Within GGA-PBEsol, MgCuCd$_2$Se$_4$ in I-42m, tetragonal is found to have a single-crystal elastic constant C33 of 61.43 GPa, a single-crystal elastic constant C44 of 16.96 GPa, a maximum zone-centre vibrational frequency of the computational cell of 272.6 cm^-1, a Poisson's ratio (Voigt–Reuss–Hill average) of 0.405, a polycrystalline P-wave velocity of 3.688 km/s and a v$_t$ (polycrystal) of 1.471 km/s.